Task: estimate the r²SCAN+rVV10 result for monoclinic C12H8CoN4 [No. 15].
Answer: single-crystal elastic constant C11 212 GPa, single-crystal elastic constant C12 8.4 GPa, single-crystal elastic constant C13 7.6 GPa, single-crystal elastic constant C22 9.2 GPa, single-crystal elastic constant C23 8.3 GPa and single-crystal elastic constant C33 25.8 GPa

Task: estimate the DFT-r2SCAN result for orthorhombic Al3Pd4Sr2 [No. 64].
Answer: spectral reflectance R(λ) at 450 nm 47 %, spectral reflectance R(λ) at 550 nm 55 %, spectral reflectance R(λ) at 633 nm 59 % and spectral reflectance R(λ) at 650 nm 60 %

Task: estimate the r²SCAN+rVV10 result for trigonal Cl6LiRhTl2 [No. 164].
Answer: mean Li Bader volume 3.4 Å³, mean Tl Bader volume 30.5 Å³, mean Rh Bader volume 12.9 Å³ and mean Cl Bader volume 26.6 Å³

Q: What does DFT-r2SCAN give for orthorhombic INa3O4 [No. 31]?
A: The EFG V_zz (I) is -45.0 ×10²¹ V/m², the asymmetry parameter of the electric field gradient at I is 0.26, the unsigned quadrupole coupling constant (QCC) of I is 749 MHz and the highest zero-field quadrupole resonance frequency of the I nuclei is 222 MHz.